Computed values

## TaCsS3 (No. 186)
r2SCAN results
cell volume per atom: 29 Å³ per atom

## NiPt2TiSi4 (No. 6)
MACE-MPA-0 (machine-learned potential) results
cell volume per atom: 15 Å³ per atom